Crystal & Space group & Theory & Electron–phonon coupling constant times mean square phonon energy (r2SCAN, including any spin–orbit correction) [meV²] & α²F-weighted log-average phonon energy from r2SCAN, including any correction for SOC [meV] \\
\hline
Co$_{3}$Al$_{3}$Si$_{4}$ & Im$\bar{3}$m & DFT-r2SCAN & 285 & 23.3 \\